According to r²SCAN+rVV10 with HSE06 band edges, Pnma PtSi(101) on I-42d AgGaS2(110) (remark: this method failed a lab check: a barrier's change between two metals on one substrate) has an E_c − E_F at the interface of 0.86 eV and an E_F − E_v at the interface of 1.42 eV. At the r²SCAN+rVV10 with HSE06 band edges level, orthorhombic Ni₃B(011) deposited on tetragonal Ba₃SiO₅(112) (remark: this method failed a lab check: a barrier's change between two metals on one substrate) shows an E_c − E_F at the interface of 3.73 eV and an E_F − E_v at the interface of 1.21 eV. According to r²SCAN with HSE06 band edges, the MgRh–SiGe(100) interface (remark: this method failed its lab check) has an E_c − E_F at the interface of 0.57 eV and an E_F − E_v at the interface of 0.46 eV. At the r²SCAN with HSE06 band edges level, the Ca₅Ge₃–diamond(100) interface (remark: this method failed its lab check) shows an E_c − E_F at the interface of 4.17 eV and an E_F − E_v at the interface of 1.13 eV. At the r²SCAN+rVV10 with HSE06 band edges level, cubic ZrRu(100) deposited on bixbyite Lu₂O₃(100) (remark: this method failed a lab check: a barrier's change between two metals on one substrate) shows an E_c − E_F at the interface of 1.73 eV and an E_F − E_v at the interface of 3.98 eV. At the r²SCAN with HSE06 band edges level, NbPd3 on β-Ga2O3(100) (remark: this method failed its lab check) shows an E_c − E_F at the interface of 0.75 eV and an E_F − E_v at the interface of 3.44 eV. At the r²SCAN with HSE06 band edges level, W2B on SiGe(001) (remark: this method failed its lab check) shows an E_c − E_F at the interface of 0.61 eV and an E_F − E_v at the interface of 0.42 eV. According to r²SCAN with HSE06 band edges, the ZrN–AlGaN₂(10-10) interface (remark: this method failed its lab check) has an E_c − E_F at the interface of 1.35 eV and an E_F − E_v at the interface of 2.83 eV.